Calculated properties

When AlInSc2N4 (space group P4/mmm) is calculated with PBEsol, the CBM effective mass is 0.27 m0.